Compound, Symmetry, Functional, Lattice constant a [Å], Lattice constant c [Å]
TaWS4, #187, r2SCAN+D3(BJ), 3.247, 12.30